Computed values

formula  space group  system  functional  remark  result
S3Sc4Si  I4/mmm  -  r2SCAN+SOC  -  near-Fermi-level density of states (DOS, window half-width ≈ 0.4 eV) 0.364 states/eV per atom
KTlAu2Te2  P-3m1  -  mBEEF  -  near-Fermi-level density of states (DOS, window half-width ≈ 0.4 eV) 0.062 states/eV per atom
Sr2Au3Ga4Bi  C222  Pd substituting for Au (5-fold site), 1 in 9  r2SCAN+SOC  -  near-Fermi-level density of states (DOS, window half-width ≈ 0.4 eV) 0.372 states/eV per atom
MoS3TaTe  Pm  N-for-S substitution (NS) (site 1 of 6), 1 out of 12  HSE06+D3(BJ)  -  near-Fermi-level density of states (DOS, window half-width ≈ 0.4 eV) 0.278 states/eV per atom
zirconium tantalum niobium telluride (Zr2TaNbTe8)  P-3m1  Se-for-Te substitution (SeTe) (site 1 of 4), 1 out of 24  HSEsol  -  near-Fermi-level density of states (DOS, window half-width ≈ 0.4 eV) 0.398 states/eV per atom
tantalum tungsten carbide (TaWC)  P-3m1  -  r2SCAN+SOC  -  near-Fermi-level density of states (DOS, window half-width ≈ 0.4 eV) 0.334 states/eV per atom
barium aluminum oxide (Ba3AlO5)  I4/mcm  Rb-for-Ba substitution (RbBa) (10-fold site), 1 out of 24  GAM  -  near-Fermi-level density of states (DOS, window half-width ≈ 0.4 eV) 0.914 states/eV per atom
tungsten molybdenum carbide (WMo2C3)  P-62m  neutral Mo antisite on the W site (MoW), 36-atom host supercell  r2SCAN  -  near-Fermi-level density of states (DOS, window half-width ≈ 0.4 eV) 0.197 states/eV per atom
manganese rhenium cadmium germanide (Mn2ReCdGe2)  Cccm  -  HSE06  -  near-Fermi-level density of states (DOS, window half-width ≈ 0.4 eV) 0.357 states/eV per atom; near-E_F spin polarization -59.78 %; maximum local spin moment 4.177 μ_B; enthalpy of mixing ΔH_mix from the P6/mmm end members Mn3CdGe2 and Re3CdGe2 -63.46 meV per atom
Sr-Au-Zn compound SrAu4Zn6  P-6m2  Cd-for-Au substitution (CdAu) (9-fold site), 12.5% Cd doping  r2SCAN+SOC  -  near-Fermi-level density of states (DOS, window half-width ≈ 0.4 eV) 0.351 states/eV per atom
Y-Cu-Ga compound Y2Cu3Ga2  C2/m  -  WC  -  near-Fermi-level density of states (DOS, window half-width ≈ 0.4 eV) 0.546 states/eV per atom
strontium magnesium yttrium sulfide (Sr3MgY3S8)  R-3m  N-for-S substitution (NS) (6-fold site), 1 out of 16  HSE06  -  near-Fermi-level density of states (DOS, window half-width ≈ 0.4 eV) 0.134 states/eV per atom
strontium nickel phosphide (SrNi6P2)  P4/mmm  neutral Ni antisite on the P site (NiP), 36-atom host supercell  r2SCAN+rVV10  -  near-Fermi-level density of states (DOS, window half-width ≈ 0.4 eV) 0.942 states/eV per atom; near-E_F spin polarization -32.96 %; maximum local spin moment 0.883 μ_B
YIrO5  C2/c  -  LDA  -  near-Fermi-level density of states (DOS, window half-width ≈ 0.4 eV) 0.626 states/eV per atom
Lu-Au compound Lu3Au5  P-62m  -  PBEsol  -  near-Fermi-level density of states (DOS, window half-width ≈ 0.4 eV) 0.521 states/eV per atom; arithmetic mean of the Voigt and Reuss shear moduli 42.59 GPa; aggregate Young's modulus Y (VRH) 113.5 GPa; elastic tensor component C11 183.9 GPa; elastic tensor component C12 100.8 GPa; elastic tensor component C13 80.71 GPa
C2Hf3N3Ti2  Imm2  -  BEEF-vdW  -  near-Fermi-level density of states (DOS, window half-width ≈ 0.4 eV) 0.313 states/eV per atom
lanthanum yttrium selenide (La6YSe8)  I4/mmm  neutral Y antisite on the La site (YLa), 30-atom host supercell  OFR2  -  near-Fermi-level density of states (DOS, window half-width ≈ 0.4 eV) 0.526 states/eV per atom
RhPdIn2  P4/mmm  Sn substituting for In, 1 in 16  rMS-RPBEl  -  near-Fermi-level density of states (DOS, window half-width ≈ 0.4 eV) 0.457 states/eV per atom
Ta-In compound Ta3In  Pm-3n  Mg-for-In substitution (MgIn), 1 out of 8  HISS  -  near-Fermi-level density of states (DOS, window half-width ≈ 0.4 eV) 0.917 states/eV per atom
Mn-Pt-Cu compound MnPtCu2  P4/mmm  Zn-for-Pt substitution (ZnPt), 1 out of 8  r2SCAN  -  near-Fermi-level density of states (DOS, window half-width ≈ 0.4 eV) 0.334 states/eV per atom; near-E_F spin polarization -29.84 %; net spin magnetization integrated over the cell 36.72 μ_B; maximum local spin moment 4.161 μ_B
Mn-Rh-Cu compound MnRh5Cu2  I4/mmm  neutral Rh antisite on the Mn site (RhMn), 32-atom host supercell  PBEsol  doubtful: it relaxed to a cell whose proportions differ from the given one's by over 8%  near-Fermi-level density of states (DOS, window half-width ≈ 0.4 eV) 1.064 states/eV per atom; near-E_F spin polarization 14.65 %; net spin magnetization integrated over the cell 5.327 μ_B; maximum local spin moment 2.465 μ_B
tin germanide (SnGe2)  Cm  Sb-for-Ge substitution (SbGe) (site 6 of 8), 1 out of 24  r2SCAN  -  near-Fermi-level density of states (DOS, window half-width ≈ 0.4 eV) 0.173 states/eV per atom
Sc-Ir-Sn compound Sc5Ir6Sn  C2/m  -  r2SCAN  -  near-Fermi-level density of states (DOS, window half-width ≈ 0.4 eV) 0.289 states/eV per atom
Cd2OTe  I-42d  -  r2SCAN+D3(BJ)  -  near-Fermi-level density of states (DOS, window half-width ≈ 0.4 eV) 0.165 states/eV per atom